First-principles data

## MgO, Mg-site Pd, charge -1, spin 1/2, about D4h symmetry, nucleus: Mg with 6 O at 2.09 to 2.13 Å, 2.95 Å from the atom with the most spin, mean of 4 alike
r²SCAN on HSE06 geometries results
remark: the isotropic part lacks core polarization
isotropic ²⁵Mg hyperfine coupling a: 0.54 MHz
axial ²⁵Mg hyperfine coupling b (A∥ = a + 2b): -0.14 MHz

## clean Si(001)-2×1 at an in-plane strain of +3.0%, neutral Pb atom on Si's site, 2.51 nm² simulation cell
RPBE//r²SCAN+rVV10 results
remark: r2SCAN+rVV10 missed its lab check
segregation energy from the ninth atomic layer to the sixth atomic layer (negative if favourable): -0.03 eV

## monoclinic ZrO2 [P2_1/c, monoclinic], Zr-site Sc neighboring H at an interstitial site, charge +1, spin 1/2, about C1 symmetry, nucleus: O with 2 Zr at 2.18 to 2.21 Å and 1 Sc at 2.27 Å, with the most spin
HSE06 results
remark: a lower, rearranged state exists
isotropic ¹⁷O hyperfine coupling a: -44.4 MHz
axial ¹⁷O hyperfine coupling b (A∥ = a + 2b): -121 MHz
quadrupole coupling eQVzz/h of ¹⁷O: -14.5 MHz
field-gradient asymmetry η: 0.19
net spin on the atom (in its Voronoi cell): 0.824 electrons
net s spin on the atom (in its PAW sphere): 0.012 electrons

## rhombohedral LaAlO3 [R-3c], Sr on La's site, net spin 2 μB at charge +1 and 1 μB at charge 0
HISS results
remark: this method missed its lab check
transition level above valence band (+1/0): 0.46 eV
transition level below conduction band (+1/0): 5.70 eV